Computed values

At the HSE06 on r2SCAN geometries level, an O atom (bonded to 3 In and 1 Zn; 3.35 Å from the defect) at interstitial H (charge +1; as a hydroxyl; nearest metals Zn at 2.4 Å, In at 2.6 Å, In at 2.8 Å, In at 2.9 Å and In at 3.0 Å) in amorphous In-Zn-O with In:Zn = 2:1 (remark: such values missed their lab check; a learned potential made the glass; the structure isn't a minimum in HSE06) shows a quadrupole coupling C_Q of ¹⁷O of 3.59 MHz.

According to LAK on r2SCAN geometries, an O atom (bonded to 3 In and 1 Ga; 2.23 Å from the defect) at interstitial H (charge -1; as a hydroxyl; nearest metals Zn at 2.5 Å, Zn at 2.5 Å, In at 2.7 Å, Ga at 2.7 Å and Zn at 3.2 Å) in amorphous multicomponent oxide with In, Ga and Zn cations in a mole ratio of 2:1:3 (remark: such values missed their lab check; a learned potential made the glass; it may ionize in a larger cell; metals trap two of the electrons, and in HSE06 such forms are almost never as stable as charge +1; the sign means little, as η is near 1) has a quadrupole coupling C_Q of ¹⁷O of -2.65 MHz.

At the HSE06 on r2SCAN geometries level, an O atom (bonded to 2 In and 2 Ga; 2.91 Å from the defect) at an O vacancy holding two H (charge +2; as one H on metal and a hydroxyl; the missing O was bonded to 4 In; nearest metals In at 2.1 Å, In at 2.2 Å, In at 2.5 Å, In at 2.6 Å and Ga at 3.6 Å) in amorphous In-Ga-O with In:Ga = 2:1 (remark: such values missed their lab check; a learned potential made the glass) shows a quadrupole coupling C_Q of ¹⁷O of 3.33 MHz.

At the HSE06 on r2SCAN geometries level, an O atom (bonded to 2 In and 1 Ga; 3.12 Å from the defect) at an O vacancy holding one H (charge -1; as H on metal; the missing O was bonded to 2 In and 2 Ga; nearest metals Ga at 1.6 Å, Ga at 1.7 Å, In at 2.5 Å, In at 2.9 Å and In at 3.5 Å) in amorphous multicomponent oxide with In, Ga and Zn cations in a mole ratio of 3:2:1 (remark: such values missed their lab check; a learned potential made the glass; metals trap two of the electrons, and in HSE06 such forms are almost never as stable as charge +1; includes a lasting rearrangement of the glass) shows a quadrupole coupling C_Q of ¹⁷O of 5.35 MHz.